Crystal, Symmetry, Method, Remark, Alloy formation enthalpy from the P-3m1 parent compounds PtZnSi2 and PtHgSi2 [meV atom⁻¹]
HgPt2Si4Zn, P-3m1, PBEsol, doubtful: the cell and its end members may not have kept one structure, -5.026